Simulation summary

amorphous 1:1:2 indium-gallium-zinc oxide, Zn atom (bonded to 4 O; 3.05 Å from the defect) at interstitial H (charge +1; as a hydroxyl; nearest metals Zn at 2.2 Å, Zn at 2.5 Å, Zn at 2.5 Å, In at 2.7 Å and Zn at 3.1 Å) / LAK on r2SCAN geometries (remark: such values missed their lab check; a learned potential made the glass; the sign means little, as η is near 1) / C_Q (e²qQ/h) of ⁶⁷Zn 15.7 MHz
reaction H2O* + O* → 2 OH* on Al-terminated θ-CuAl2(001) / RPBE//rev-vdW-DF2 / activation energy relative to the separately adsorbed reactants 0.05 eV
dissociation of adsorbed CpH into adsorbed Cp and H on Hf/N-terminated HfN(100) / RPBE//rev-vdW-DF2 (remark: the program warned about an electronic state) / forward barrier E_a,fwd, referenced to the adsorbed reactant 0.85 eV / transition-state level on the energy profile, with the gas-phase reactant as zero 0.22 eV
SiCl4/β-Mo2N(001) (clean surface), coverage 0.69 per nm², reacted: split into SiCl2 (on Mo) and 2 × Cl (on Mo), 2 Si-Cl bonds opened / r2SCAN+rVV10 (remark: this method missed its lab check; the surface is metastable, as it has a lower form; other products may be lower) / reactive chemisorption energy, gas-phase reference (negative = exothermic) -4.74 eV
electron-attachment-induced PH3 loss from gas-phase InCl2(PH3) giving InCl2⁻ / r2SCAN-D4//ωB97X-D3(BJ) (remark: not checked against measurements) / thermodynamic threshold (T = 0 K) -2.72 eV
TS geometry for migration of atomic oxygen into W(110), 1.8 O atoms/nm², between its most stable site on the surface and that 2.15 to 4.3 Å deep / rev-vdW-DF2 / maximum atomic displacement d_max in the host 0.29 Å / host strain energy E_strain 1.86 eV
α-Al2O3 [R-3c], Ge on Al's site next to interstitial H, in its lowest form at each charge / r2SCAN meta-GGA (remark: the supercell may bias an open shell's anisotropy; not checked against measurements) / gradient of formation energy against tensile biaxial strain, (001) plane, charge -1, p-type limit (E_F at VBM) -468 meV/% / strain derivative of the defect formation energy under uniaxial tension along [100], charge state -1, Fermi level at the VBM -165 meV/%
hexafluoroacetylacetone (enol) adsorbed on TiN(111), with a full layer of O in the places of the next N, and H on one O in three, coverage 1.08 per nm², intact / vdW-DF2 (remark: an idealized termination; a bond of the surface opens) / shortest adsorbate–surface O–Ti distance 1.93 Å